First-principles data

Q: What does r2SCAN give for orthorhombic Y2Zr6O15 in Amm2?
A: The ΔEf is -3.73 eV per atom.